Computed values

ZnHg<sub>2</sub>MgCd<sub>2</sub>S<sub>6</sub> [Cm, no. 8], (001)-plane biaxial strain: -2% by r2SCAN meta-GGA (remark: doubtful) → mean electronic relative permittivity 5.929, long-wavelength refractive index (mean over directions) 2.435
TaLaN<sub>2</sub>Se [P4mm, no. 99] by DFT (PBEsol) (remark: doubtful) → mean electronic relative permittivity 10.26, mean lattice thermal conductivity at 300 K 13.31 W/(m K), lattice thermal conductivity across the c axis at 300 K 17.23 W/(m K), lattice thermal conductivity along the c axis at 300 K 5.476 W/(m K), mean lattice thermal conductivity at 300 K with a single isotope of each element 13.49 W/(m K), long-wavelength refractive index (mean over directions) 3.203
SnO<sub>2</sub> [C2/m, no. 12] by DFT (PBEsol) (remark: doubtful) → mean electronic relative permittivity 4.351, long-wavelength refractive index (mean over directions) 2.086; vs experimental value: SnO2 (P42/mnm): refractive index 2 (at 589 nm); SnO2 (rutile, P42/mnm): electronic permittivity 3.92 (low temperature)
Na<sub>2</sub>Cs<sub>2</sub>OI<sub>2</sub> [I4/mmm, no. 139] by DFT-LDA → mean electronic relative permittivity 3.467, long-wavelength refractive index (mean over directions) 1.862, birefringence (extraordinary less ordinary index) 0.099